We ran r2SCAN on HSE06 geometries on a complex of the gallium vacancy and boron on the gallium site in zinc-blende gallium monoarsenide (charge -2, spin 1/2, about Cs symmetry, nucleus: As with 1 B at 2.16 Å and 3 Ga at 2.49 Å, 3.48 Å from the atom with the most spin) and found that its quadrupole coupling eQVzz/h of ⁷⁵As is 31.8 MHz and its net spin on the atom (in its Voronoi cell) is 0.036 electrons.